## Tl2Ag2ZrS4 (#12)
r²SCAN shifted to the HSE06 gap results
theoretical onset energy in excess of the band gap E_g: 0.16 eV
energy at which direct absorption first reaches 10 per micrometre: 2.53 eV
α_dir(589 nm): 2.1 per μm
ideal PCE at 0.5 μm absorber thickness (direct transitions only): 25.3 %